Simulation summary

DFT-r2SCAN gives ZnInAlO4 (P2/m) a mass density of 5.75 g/cm³, a formation energy with respect to competing phases of 46 meV per atom and an atomization energy per atom of 4.99 eV atom⁻¹. DFT-r2SCAN gives hexagonal LiMg3 (P63/mmc) a mass density of 1.54 g/cm³, a formation energy with respect to competing phases of 15 meV per atom, an atomization energy per atom of 1.71 eV atom⁻¹ and a total DOS at the Fermi energy of 0.34 per eV per atom. As measured, MnAl6 (Cmcm) has a density of 3.27 g/cm³ (single crystal, contains slight Zn, Zn0.03Mn0.96Al6). DFT-r2SCAN predicts that MnAl6 (Cmcm) has a mass density of 3.39 g/cm³, a formation energy with respect to competing phases of 16 meV per atom, an atomization energy per atom of 3.66 eV atom⁻¹ and a total DOS at the Fermi energy of 0.30 per eV per atom. In the lab, Cd (P63/mmc) shows a density of 8.64 g/cm³ (hcp, 293 K) and a cohesive energy of 1.17 eV per atom (hcp). r²SCAN+rVV10 predicts that hcp Cd (P63/mmc) has a mass density of 8.72 g/cm³, an atomization energy per atom of 1.33 eV atom⁻¹ and a total DOS at the Fermi energy of 0.224 per eV per atom. r²SCAN+rVV10 predicts that tetragonal Rb5TeCl3 (P4/nmm) has a mass density of 3.36 g/cm³ and an atomization energy per atom of 3.07 eV atom⁻¹. DFT-PBE gives hexagonal ZrTe (P-6m2) a mass density of 7.49 g/cm³, a formation energy with respect to competing phases of -25 meV per atom, an atomization energy per atom of 5.21 eV atom⁻¹ and a total DOS at the Fermi energy of 0.12 per eV per atom. In experiments on MoS2 (molybdenite, P63/mmc), the density is 5.05 g/cm³ (calculated from X-ray cell). r²SCAN+D4 predicts that 1T-MoS2 (P-3m1) has a mass density of 4.93 g/cm³, a formation energy with respect to competing phases of 294 meV per atom and a total DOS at the Fermi energy of 0.36 per eV per atom. r²SCAN+rVV10 gives orthorhombic InBO2 (Cmc21) a mass density of 4.52 g/cm³, a formation energy with respect to competing phases of 165 meV per atom and an atomization energy per atom of 5.55 eV atom⁻¹. When Na3Sb (P63/mmc) is measured, the density is 2.67 g/cm³ (hexagonal, calculated density). r²SCAN+rVV10 gives Na3As-type Na3Sb a mass density of 2.75 g/cm³, a formation energy with respect to competing phases of -84 meV per atom and an atomization energy per atom of 2.11 eV atom⁻¹. Experiment gives IrAl (Pm-3m) a density of 13.709 g/cm³ (X-ray). DFT-r2SCAN predicts that B2 IrAl has a mass density of 13.58 g/cm³, an atomization energy per atom of 6.40 eV atom⁻¹ and a total DOS at the Fermi energy of 0.184 per eV per atom. r²SCAN+rVV10 predicts that Zn3S2F2 (C2) has a mass density of 4.35 g/cm³ and an atomization energy per atom of 3.49 eV atom⁻¹. Experimentally, PdP2 (C2/c) has a density of 5.631 g/cm³ (NiP2 type, calculated from the unit cell). DFT-r2SCAN gives monoclinic PdP2 (C2/c) a mass density of 5.52 g/cm³, a formation energy with respect to competing phases of -166 meV per atom and an atomization energy per atom of 4.12 eV atom⁻¹.